{"formula": "excess Ru atom in non-crystalline GeO₂", "case": "charge q = +2, EF − E_VBM = Eg/2, mean of the per-cell minimum-energy sites", "xc": "DFT-r2SCAN", "remark": "not checked against measurements; a learned potential made the glass", "dissolution energy relative to bulk Ru [eV]": 2.58, "E_sol (ref. free Ru atom) [eV]": -3.69}